Computed values

compound	system	theory	remark	initial-state In 1s core-level binding energy shift relative to the In average in the defect-free film [eV]	initial-state In 1s core-level binding energy shift relative to the same atom in the defect-free structure [eV]
non-crystalline In-Zn oxide of metal composition In:Zn = 2:1	In atom (bonded to 5 O; to 4 O without the defect; 3.17 Å from the defect) at an O vacancy (charge +2; the missing O was bonded to 2 In and 1 Zn; nearest metals In at 2.1 Å, Zn at 2.4 Å, In at 3.0 Å, Zn at 3.0 Å and In at 3.2 Å)	r2SCAN meta-GGA	not checked against measurements; a learned potential made the glass; includes a lasting rearrangement of the glass; without the cell's charged background, about 0.2 eV higher per unit of positive charge; with the core hole its sign may differ	0.20	-0.45
non-crystalline In-Ga oxide of metal composition In:Ga = 2:1	In atom (bonded to 5 O; 3.05 Å from the defect) at an O vacancy holding one H (charge +1; as H on metal; the missing O was bonded to 2 In and 1 Ga; nearest metals Ga at 1.9 Å, In at 2.1 Å, In at 2.4 Å, Ga at 3.0 Å and In at 3.1 Å)	r2SCAN meta-GGA	not checked against measurements; a learned potential made the glass; without the cell's charged background, about 0.2 eV higher per unit of positive charge; with the core hole its sign may differ	0.24	0.20